First-principles data

Compound; Space group; System; Functional; Remark; Result
AgTe5(023); #63; -; r²SCAN+rVV10; -; work function 5.10 eV
O2RbSc; #166; -; HSE06; -; computed bandgap 4.92 eV
Co8Nb8O48PbSr15(110); #216; no spin; r²SCAN+U; -; E_surf 1.76 J m-2
Ag2In2SeTe3; #5; -; r²SCAN+rVV10; -; V/N 31.9 Å³/atom
Ge2LaPdRh; #119; -; r2SCAN; the magnetic order is undecided; magnetic moment per atom 0.11 Bohr magnetons per atom
C2F6MgO6Se2(0001); #148; -; r²SCAN+rVV10; -; "electron affinity (semilocal DFT) 2.45 eV; ionisation potential from a semi-local functional 7.55 eV"
Bi4GeS7; #12; -; vdW-DF-cx; -; formation energy per atom -0.38 eV atom⁻¹
Cs3SnTe3; C2/c; (201) surface; r²SCAN+rVV10; -; E_surf 0.32 J m-2